Within PBE+D3(BJ), alpha-V2O5 in Pmmn is found to have a cell length a of 3.545 Å, a unit-cell parameter b of 11.59 Å, a crystallographic density D_x of 3.337 g/cm^3, an avg. NN distance r_NN of 1.696 Å and a shortest interatomic distance involving V of 1.584 Å. In experiments on V2O5 (Pmmn), a = 11.51, c = 4.37 Å (single crystal, on the paper's own axes) and the density is 3370 kg/m³ (298 K).

AlB7P8 in Imm2 was studied in LDA, where its directionally averaged hole effective mass (harmonic mean) equals 0.740 mₑ.